First-principles data

A K_Ga center in β-gallium oxide (charge -1, spin 1/2, on the Ga site with 6 O at a mean 2.00 Å, about C1 symmetry, nucleus: Ga with 4 O at 1.81 to 1.91 Å, 1.91 Å from the atom with the most spin) was studied in DD-PBE0 on HSE06 geometries (remark: this charge is never the stable one; the isotropic part lacks core polarization), where its isotropic hyperfine parameter a(⁶⁹Ga) equals -69.9 MHz and its ⁶⁹Ga anisotropic hyperfine parameter b (A∥ = a + 2b) equals 1.59 MHz.
Within r2SCAN on HSE06 geometries, Li on Ga's site next to Mn on Ga's site in wurtzite GaN in P63mc (charge -2, spin 2, about Cs symmetry, nucleus: Ga with 4 N at 1.92 to 1.96 Å, 3.2 Å from the atom with the most spin, mean of 2 alike) (remark: the isotropic part lacks core polarization; in a test radical the isotropic part was over 25% off the all-electron value) is found to have an isotropic hyperfine parameter a(⁶⁹Ga) of 13.1 MHz and a ⁶⁹Ga anisotropic hyperfine parameter b (A∥ = a + 2b) of 0.77 MHz.